First-principles data

We ran r²SCAN ΔSCF on r²SCAN+rVV10 geometries on a Cl atom (in Cl3MoO; bonded to Mo, and to Ni of the surface; one of 2 alike) of reacted MoOCl4 (split into Cl3MoO (on Ni and Si) and Cl (on Si)) on bare NiSi(010), in the setting Pnma, whose b is the shortest axis (coverage 0.89 per nm²) (remark: not checked against measurements; the thin slab distorts; the surface is metastable, as it has a lower form; other products may be lower) and found that its BE(Cl 2p3/2) + Φ(adsorbate-free surface) − BE(Cl 2p3/2, Cl bonded to Mo in MoOCl4 gas) is -3.03 eV, its Cl 2p3/2 XPS shift due to initial-state effects, relative to Mo-bound Cl in MoOCl4 vapor, after adding the work function of the surface without adsorbate is -0.82 eV and its final-state term of ΔBE(Cl 2p3/2) vs. Cl bonded to Mo in gas-phase MoOCl4, after adding the work function Φ of the adsorbate-free surface is -2.21 eV.

When the gas-phase dissociative ionization e⁻ + Ni(CO)2(thf) → Ni(CO)2 + THF⁺ + 2 e⁻ (thf: tetrahydrofuran) is calculated with ωB97M-V//ωB97X-D3(BJ) (remark: not checked against measurements), the 0 K thermochemical threshold energy is 9.94 eV.

We ran ωB97M-V/SMD//B3LYP-D4 on the second intermediate in the aqueous cleavage of the Ge-Si bond of Ge(SiH3)(OH)2-SiH3 (a cluster model of SiGe) by F⁻ with NH4⁺ (3 further explicit waters, etchant at 1 mol/L, its parts already together, associative path; at this point: with the bond broken and a new group on the center) and found that its IAO partial charge of the central Ge is 1.36 e, its intrinsic atomic orbital (IAO) charge of the departing silicon is -0.27 e and its Wiberg bond order of the new Ge–F bond is 0.59.

We ran ωB97M-V//ωB97X-D3(BJ) on dissociative ionization of gas-phase ReI5 by electron impact to give ReI4⁺ + I + 2e⁻ (remark: not checked against measurements) and found that its 0 K thermochemical threshold energy is 8.83 eV.

When polar orthorhombic HfO2 (space group Pca2₁) ((001) film, ε_xx = ε_yy = +1%) is calculated with r²SCAN+rVV10, the effective coordination of Hf atoms is 6.8, the mean bond distance of Hf to its bonded neighbours is 2.139 angstrom, the effective coordination of O atoms is 3.4 and the mean bond distance of O to its bonded neighbours is 2.138 angstrom.

We ran LAK on r²SCAN geometries on an In atom (bonded to 6 O; 3.55 Å from the defect) at interstitial H (charge -1; as H on metal; nearest metals Zn at 1.6 Å, Ga at 1.7 Å, Zn at 3.0 Å, Zn at 3.2 Å and Ga at 3.3 Å) in a-InGaZnO4 (remark: such values missed their lab check, which had only other elements; a learned potential made the glass; usually not the lowest form at this charge) and found that its ¹¹⁵In NQCC (C_Q) is 232 MHz.

We ran r²SCAN + Boltzmann transport with a constant relaxation time on Lu6Ni2Ga (Immm, #71) (relaxed using the r2SCAN functional, a the shortest axis and c the longest) (remark: this method missed its lab check on Hall coefficients for a constant mean free path; a component's sign depends on the scattering that is assumed) and found that its ordinary R_H (B ∥ a, B → 0, 295 K) is -3.10 ×10⁻¹⁰ m³/C, its ordinary Hall coefficient for B ∥ b and ω_cτ ≪ 1 at 295 K (R_H < 0 for electrons) is 12.6 ×10⁻¹⁰ m³/C, its ordinary Hall coefficient R_0 in the low-field limit (T = 295 K, H ∥ c, negative for electrons) is 7.99 ×10⁻¹⁰ m³/C and its orientation-averaged normal Hall coefficient at 295 K (low field, negative for n-type conduction) is 5.82 ×10⁻¹⁰ m³/C.

We ran r²SCAN with HSE06 band edges on Ru(Zr) in t-ZrO2 (remark: less sure for a partly filled d or f shell; the host's gap may be too narrow) and found that its charge-state transition level (+4/+2) referenced to the VBM is 1.33 eV, its charge-state transition level (+4/+2) under the CBM is 4.38 eV, its charge-state transition level (+2/+1) referenced to the VBM is 1.52 eV, its charge-state transition level (+2/+1) under the CBM is 4.19 eV, its charge-state transition level (+1/0) referenced to the VBM is 2.58 eV and its charge-state transition level (+1/0) under the CBM is 3.13 eV.

When 2L WSe2 (3R, AbA/BcB) (stacking written from the bottom layer up, anion sites capitalized, field-effect doping with two symmetric gates, 300 K electronic temperature, no relaxation upon doping) is calculated with r²SCAN+rVV10 (remark: not checked against measurements), the fractional carrier population of layer 1 from the bottom at an n-type doping of 0.3×10¹³ cm⁻² is 0.62, the fractional carrier population of layer 2 from the bottom at an n-type doping of 0.3×10¹³ cm⁻² is 0.38, the fractional carrier population of layer 1 from the bottom at an n-type doping of 1×10¹³ cm⁻² is 0.59, the fractional carrier population of layer 2 from the bottom at an n-type doping of 1×10¹³ cm⁻² is 0.41, the fractional carrier population of layer 1 from the bottom at an n-type doping of 3×10¹³ cm⁻² is 0.56 and the fractional carrier population of layer 2 from the bottom at an n-type doping of 3×10¹³ cm⁻² is 0.44.

When a freestanding (111) thin film (t = 1.77 nm) of RuSi (Pm-3m, #221) (21-layer slab, Si-terminated on both sides) is calculated with r2SCAN, the electronic density of states at the Fermi energy, N(E_F) is 0.163 states/(eV atom).

When a Zn atom (bonded to 4 O; 2.39 Å from the defect) at interstitial H (charge -1; as a hydroxyl; nearest metals Zn at 2.3 Å, Zn at 2.4 Å, Zn at 2.4 Å, Zn at 2.5 Å and In at 2.8 Å) in amorphous In-Zn-O with In:Zn = 1:5 is calculated with HSE06 on r²SCAN geometries (remark: such values missed their lab check; a learned potential made the glass; it may ionize in a larger cell; metals trap two of the electrons, and in HSE06 such forms are almost never as stable as charge +1), the ⁶⁷Zn quadrupole coupling constant (C_Q) is 22.6 MHz.

When gaseous SiEtF (name: ethylfluorosilicon) is calculated with ωB97X-D3(BJ), the zero-point energy is 1.826 eV.

When a Cl atom (in Cl3In; bonded to In, and to Si of the surface) of reacted InCl3 (inserted into a surface Si-Si bond) on Si(100)-(2×1), with one H on each dimer atom (coverage 0.85 per nm²) is calculated with HSE06 ΔSCF on r²SCAN+rVV10 geometries (remark: not checked against measurements; other products may be lower), the Cl 2p3/2 binding energy shift relative to Cl bonded to In in gas-phase InCl3 is -1.54 eV.

We ran ωB97M-V/SMD//B3LYP-D4 on the rupture of the Si–N linkage of Si(NH2)3-NH2, a molecular model of silicon nitride, by F⁻ together with NH4⁺ in aqueous medium (associative route in 1 M pre-associated etchant with 3 extra explicit solvent waters) (remark: this method missed its lab check) and found that its Gibbs free energy of the reactant complex relative to the separated reactants at 25 °C is 19.0 kJ mol⁻¹, its relative Gibbs energy of TS1 (Si-F formation, 25 °C, separated reactants taken as zero) is 38.3 kJ mol⁻¹, its Gibbs free energy of the first intermediate (adduct) relative to the separated reactants at 25 °C is -12.6 kJ mol⁻¹, its relative Gibbs energy of the adduct INT2 (25 °C, separated reactants as zero) is -11.6 kJ mol⁻¹, its Gibbs energy at 25 °C of the second transition state, where the silicon–nitrogen bond breaks, referenced to infinitely separated reactants is 0.7 kJ mol⁻¹ and its ΔG of the product complex vs. separated reactants (25 °C) is -52.6 kJ mol⁻¹.

We ran r²SCAN+rVV10//rev-vdW-DF2 on SiClF(ads) on Mo3Si(110) with Si termination (remark: the same calculation in rev-vdW-DF2 missed its lab check) and found that its formation energy referenced to gas-phase HF, SiH4, HCl and H2 is -2.91 eV.

When an In atom (neighbours O at 2.05, 2.07, 2.17, 2.23 and 2.29 Å; nearest metal Zn at 3.08 Å; 2.73 Å from the defect) at interstitial H (charge +1; as a hydroxyl; nearest metals Zn at 2.4 Å, In at 2.5 Å, In at 2.6 Å, In at 2.7 Å and In at 2.7 Å) in amorphous oxide with a metal composition of In:Ga:Zn = 4:1:1 is calculated with r²SCAN ΔSCF (remark: not checked against measurements; a learned potential made the glass; without the cell's charged background, about 0.2 eV higher per unit of positive charge), the In 3d XPS binding energy shift vs. the mean over In atoms in the defect-free film is 0.00 eV.